Computed values

| crystal | space group | method | result |
|---|---|---|---|
| BaCuGa3 | Cmcm | r2SCAN | shortest Cu–Ga distance 2.56 Å; shortest Ba–Ga distance 3.32 Å |
| orthorhombic Ta3NiRu2 | Cmmm | r2SCAN | shortest Ta–Ni distance 2.48 Å; shortest Ta–Ru distance 2.66 Å |
| rhombohedral La2MgHfO6 | R-3 | r2SCAN | shortest Hf–O distance 2.07 Å; shortest Mg–O distance 2.08 Å; shortest La–O distance 2.37 Å |
| MgCu2-type SrAl2 | Fd-3m | r2SCAN | shortest Al–Al bond length 2.92 Å; shortest Sr–Al distance 3.43 Å |
| Ca2SnIrO6 | P21/c | r2SCAN | shortest Ir–O distance 2.00 Å; shortest Sn–O distance 2.05 Å; shortest Ca–O distance 2.31 Å |
| orthorhombic CaMn5P3 | Cmcm | r2SCAN | shortest Mn–P distance 2.33 Å; shortest Ca–P distance 3.02 Å |
| Ti5MoCo4 | P4/mmm | r2SCAN | shortest Ti–Co distance 2.58 Å; shortest Ti–Mo distance 2.67 Å |
| tetragonal Ba2CuZn3Ga4 | P-4m2 | r2SCAN | shortest Cu–Ga distance 2.55 Å; shortest Zn–Ga distance 2.55 Å; shortest Ba–Zn distance 3.44 Å |
| orthorhombic Lu2CoB6 | Pbam | r2SCAN | shortest B–B bond length 1.69 Å; shortest Co–B distance 2.26 Å; shortest Lu–B distance 2.51 Å |
| La4BiSbS2 | P2/m | r2SCAN+rVV10 | shortest La–S distance 3.01 Å; shortest La–Sb distance 3.20 Å; shortest La–Bi distance 3.22 Å |
| monoclinic NaBi2IrO6 | P21/c | r2SCAN | shortest Ir–O distance 1.91 Å; shortest Bi–O distance 2.26 Å; shortest Na–O distance 2.34 Å |
| triclinic Co6OF11 | P1 | r2SCAN+U | shortest Co–O distance 1.74 Å; shortest Co–F distance 1.98 Å |
| trigonal BaAlV2O8 | P-3m1 | r2SCAN | shortest V–O distance 1.66 Å; shortest Al–O distance 1.87 Å; shortest Ba–O distance 2.84 Å |
| tetragonal Pt4B | I41/amd | r2SCAN | shortest Pt–B distance 2.03 Å |
| SmCrB4 | Pbam | r2SCAN | shortest B–B bond length 1.71 Å; shortest Cr–B distance 2.30 Å; shortest Sm–B distance 2.67 Å |
| C14H17N3O4 | P-1 | r2SCAN+rVV10 | shortest H–N distance 1.02 Å; shortest H–O distance 1.04 Å; shortest C–H distance 1.08 Å; shortest C–O distance 1.23 Å; shortest C–N distance 1.33 Å; shortest C–C bond length 1.38 Å |
| cubic MoRh7 | Fm-3m | r2SCAN | shortest Mo–Rh distance 2.70 Å; shortest Rh–Rh bond length 2.70 Å |
| orthorhombic Rb2Li4BiSb | Pmm2 | r2SCAN+rVV10 | shortest Li–Li bond length 2.78 Å; shortest Li–Sb distance 2.79 Å; shortest Li–Bi distance 2.85 Å; shortest Rb–Li distance 3.54 Å |
| cubic NaRa4Bi3O12 | Im-3m | r2SCAN | shortest Bi–O distance 2.01 Å; shortest Na–O distance 2.33 Å; shortest Ra–O distance 3.06 Å |
| triclinic FeGe(BO3)2 | P-1 | r2SCAN+U | shortest B–O distance 1.37 Å; shortest Ge–O distance 1.89 Å; shortest Fe–O distance 2.15 Å |
| triclinic Cs2TiSe2S | P-1 | r2SCAN+rVV10 | shortest Ti–S distance 2.33 Å; shortest Ti–Se distance 2.33 Å; shortest Cs–Se distance 3.60 Å |
| HgGaAlSe4 | I-4 | r2SCAN+rVV10 | shortest Al–Se distance 2.40 Å; shortest Ga–Se distance 2.42 Å; shortest Hg–Se distance 2.66 Å |
| NaZnVCl6 | P-31c | r2SCAN+U | shortest V–Cl distance 2.40 Å; shortest Zn–Cl distance 2.46 Å; shortest Na–Cl distance 2.81 Å |
| Ca2MgNi4P3 | P-4m2 | r2SCAN | shortest Ni–P distance 2.20 Å; shortest Mg–Ni distance 2.42 Å; shortest Ca–P distance 2.97 Å |